First-principles data

Within r2SCAN+rVV10, Al2O2(CO3) (C2/c, no. 15) is found to have a formation enthalpy of -2.56 eV per atom.
Within r2SCAN+U, Zn2CoF6 (Pbcn, no. 60) is found to have a formation enthalpy of -2.52 eV per atom.